When PdPbF₆ (R3̄) (+2% biaxial strain parallel to (0001)) is calculated with GGA-PBEsol, the static dielectric constant is 10.
When Ca₂NI (P6₃/mmc) (+3% biaxial strain parallel to (101̄0)) is calculated with GGA-PBEsol, the static dielectric constant is 17.
When LuInNb₂O₈ (Cm) is calculated with GGA-PBEsol, the static dielectric constant is 25.
When Ba2CdTeO6 (R-3) (+3.6% biaxial strain in the (0001) plane) is calculated with r2SCAN meta-GGA, the static dielectric constant is 19.
When Ag₂PbO₂ (C2/c) (-1.2% biaxial strain parallel to (010)) is calculated with r2SCAN meta-GGA, the static dielectric constant is 12.
When CsTlBr₂ (R3̄m) is calculated with r2SCAN meta-GGA, the static dielectric constant is 10.
When LuScTa₂O₈ (C2) is calculated with r2SCAN meta-GGA, the static dielectric constant is 23.
When Ca₂ThTe₄ (Cmmm) is calculated with r2SCAN+D3(BJ)-ATM, the static dielectric constant is 12.
We ran r2SCAN meta-GGA on Li2Na2ZrS3Se (P1) and found that its static dielectric constant is 6.
We ran r2SCAN meta-GGA on ordered Mg₀.₄Cd₀.₆S₀.₂Se₀.₈ (R3m) (-1.5% biaxial strain parallel to (0001)) and found that its static dielectric constant is 8.
We ran r2SCAN meta-GGA on CaWO₄ (I4₁/a) and found that its static dielectric constant is 10. Experimentally, it has a static permittivity of 10 (ceramic, microwave frequency).
We ran r2SCAN meta-GGA on ordered Mg₁.₅Zn₀.₅SnO₄ (R3̄m) and found that its static dielectric constant is 10.
When ordered Sc₀.₆Ga₀.₂Al₀.₂N (R3m) (uniaxially strained by +1.5% along [0001]) is calculated with r2SCAN meta-GGA, the static dielectric constant is 12.
We ran r2SCAN meta-GGA on scheelite-type LaAsO₄ and found that its static dielectric constant is 15.
We ran GGA-PBEsol on Na3TiF7 (R3m) and found that its static dielectric constant is 12.
We ran GGA-PBEsol on LuAlWO₆ (P312) and found that its static dielectric constant is 24.
We ran GGA-PBEsol on Cs2CaH2F2 (I4/mmm) (at 4 GPa) and found that its static dielectric constant is 8.
We ran r2SCAN meta-GGA on K₂Li₂ThS₄ (C2/m) and found that its static dielectric constant is 10.
We ran GGA-PBEsol on CsK2Rb2F5 (C2/m) (-2% uniaxial strain along [001]) and found that its static dielectric constant is 8.
We ran GGA-PBEsol on MgBe₂Zn₂S₅ (R3m) and found that its static dielectric constant is 8.
We ran GGA-PBEsol on Ag₃TaSe₂Te₂ (Cmm2) and found that its static dielectric constant is 7.
We ran GGA-PBEsol on Al₅P₂AsN₂ (I4̄m2) (at p = 1.5 GPa) and found that its static dielectric constant is 13.
We ran r2SCAN meta-GGA on BeMgZn2S4 (P-42m) and found that its static dielectric constant is 8.
When Bi₂Si₂O₇ (C2/m) (at p = 12 GPa) is calculated with r2SCAN+D3(BJ), the static dielectric constant is 16.